Calculated properties

1. beta-Ga2O3 (space group C2/m), Zr on Ga's site next to interstitial O, charge -1, on the Ga site with 6 O at 1.94 to 2.07 Å, atom: O with 2 Ga at 1.91 to 1.92 Å, 1 Zr at 2.04 Å and 4 O at 2.29 to 2.46 Å, part of the defect: PBEsol ΔSCF on r²SCAN geometries (remark: such values missed their lab check) O 1s binding energy minus its site-averaged value in the defect-free lattice -2.07 eV
2. a bilayer of BiTeCl (Te-Bi-Cl from the bottom) in AbC CbA stacking, sites lettered from the bottom, anions in capitals: HSE06-D3(BJ) on r²SCAN+rVV10 geometries (remark: not checked against measurements) potential step (top vacuum minus bottom vacuum) -2123.8 mV
3. reaction Al(C2H5)3I* → Al(C2H5)3* + I* on Al-terminated D023-ZrAl3(110): harmonic transition-state theory on r²SCAN+rVV10//rev-vdW-DF2 (remark: the same calculation in rev-vdW-DF2 missed its lab check on barriers; only an estimate, as no saddle converged) 200 °C forward rate constant, log10(k/s⁻¹) 4.7, 300 °C forward rate constant, log10(k/s⁻¹) 6.1, 400 °C forward rate constant, log10(k/s⁻¹) 7.0, common logarithm of the rate constant of the back reaction in s⁻¹ per site, at 300 °C and unit coverages 1.3
4. defective α-AlF3(01-12) surface with one AlF3 added as an ad-unit, reaction Al(OiPr)* + 2 F* → AlF2(OiPr)(g) at the added Al atom (originally bonded to 5 F), 1.92 nm² surface cell: ωB97M-V//r²SCAN+rVV10 (remark: not checked against measurements) E_des(etch product) 3.98 eV
5. cubic Sc2O3 (space group Ia-3), Br on O's site, with the pure elements as reservoirs: HSE06 hybrid DFT (remark: not checked against measurements) defect formation energy at mid-gap 5.09 eV, q minimizing the formation energy E_f(q) at EF = Eg/2 above the VBM 1 e, defect formation energy at the valence band maximum (q = +3) 1.05 eV, defect formation energy at the valence band maximum (q = +2) 1.61 eV, defect formation energy at the valence band maximum (q = +1) 2.24 eV, defect formation energy at the valence band maximum (q = 0) 7.24 eV
6. cubic Al3Sc (space group Pm-3m, cubic), L1_2, strain applied along the (110) plane normal, no lateral relaxation: GGA-PBEsol (remark: past the first instability in r2SCAN) true stress at 42% tensile strain 15.2 GPa
7. reaction Ir(EtCp)(cod)* + O* → Ir(EtCp)* + cyclo[CH(O)CH2CH2CHCHCH2CH2CH]* on Ir(211), cod: 1,5-cyclooctadiene: optB88-vdW//rev-vdW-DF2 (remark: the same calculation in rev-vdW-DF2 missed its lab check; an adsorbate's ring lies on the surface, and has nearly left its metal; the barrier may be far too high, as the path may not begin at the reactant's lowest pose; only an estimate, as no saddle converged) activation energy relative to the separately adsorbed reactants 2.60 eV
8. adsorbed SiI3N(C(CH3)(NCH3))(CH3) on Ni/Si-terminated (010) NiSi (b < a < c): detailed balance with unit sticking on rev-vdW-DF2 (remark: this method missed its lab check on binding energies; a lower, chelated state may have been missed) log10 of the rate constant for desorption in s⁻¹ at 200 °C 0.7, log10 of the rate constant for desorption in s⁻¹ at 300 °C 4.2, log10 of the rate constant for desorption in s⁻¹ at 400 °C 6.7